Calculated properties

Within r²SCAN+rVV10 with HSE06 band edges, the point defect Ru_Pb in rock-salt lead selenide (remark: a charge may not be stable; this method missed its lab check) is found to have a highest stable charge state of 3 e.